Calculated properties

DD-RSH-CAM gives titanium at the germanium position (Ti_Ge) in rutile germanium dioxide in P42/mnm (remark: not converged with the cell's size; less sure for a partly filled d or f shell; the host's gap may be too wide; this method missed its lab check) a transition level above valence band (+1/0) of 0.95 eV and a transition level below conduction band (+1/0) of 4.29 eV.